First-principles data

Calculations on an O atom (bonded to 4 Zn; 3.55 Å from the defect) at an O vacancy holding one H (charge +1; as H on metal; the missing O was bonded to 1 In and 3 Zn; nearest metals Zn at 2.0 Å, Zn at 2.2 Å, In at 2.6 Å, Zn at 2.7 Å and Zn at 3.2 Å) in amorphous InZnO_x (In/Zn = 1/5) with LAK on r2SCAN geometries (remark: such values missed their lab check; a learned potential made the glass; the sign means little, as η is near 1) yield a quadrupole coupling C_Q of ¹⁷O of -1.43 MHz.
With HSE06 on r2SCAN geometries, we obtain for an O atom (bonded to 3 In; to 4 In without the defect; 2.86 Å from the defect) at an O vacancy holding two H (charge 0; as two H on metals; the missing O was bonded to 4 In; nearest metals In at 2.1 Å, In at 2.2 Å, In at 2.4 Å, In at 2.9 Å and In at 3.9 Å) in a-In2O3 (remark: such values missed their lab check; a learned potential made the glass) a quadrupole coupling C_Q of ¹⁷O of -2.46 MHz.
With DFT-r2SCAN, we obtain for an O atom (bonded to 2 In and 2 Zn; 3.35 Å from the defect) at an O vacancy holding one H (charge -1; as H on metal; the missing O was bonded to 1 In and 2 Zn; nearest metals Zn at 1.7 Å, Zn at 1.9 Å, In at 2.1 Å, Zn at 3.3 Å and Zn at 3.5 Å) in amorphous InZnO_x (In/Zn = 1/1) (remark: such values missed their lab check; a learned potential made the glass; it may ionize in a larger cell; metals trap two of the electrons, and in HSE06 such forms are almost never as stable as charge +1) a quadrupole coupling C_Q of ¹⁷O of -2.56 MHz and a field-gradient asymmetry η of 0.71.
With LAK on r2SCAN geometries, we obtain for an O atom (neighbours Ga at 1.84 Å (which has 4 O), In at 2.02 Å (6 O), In at 2.10 Å (6 O); 2.98 Å from the defect) at an O vacancy (charge 0; the missing O was bonded to 2 Ga and 1 Zn; nearest metals Ga at 1.5 Å, Ga at 1.7 Å, Zn at 2.1 Å, Ga at 3.2 Å and In at 3.5 Å) in a-In–Ga–Zn–O with cation ratio In:Ga:Zn = 10:1:1 (remark: such values missed their lab check; a learned potential made the glass; it may ionize in a larger cell) a quadrupole coupling C_Q of ¹⁷O of 4.69 MHz and a field-gradient asymmetry η of 0.69.